Calculated properties

Q: What does DFT (PBEsol) give for FeCoPtMn$_{5}$ [Pmm2] (remark: doubtful)?
A: The cell volume per atom is 11.3 A^3/atom.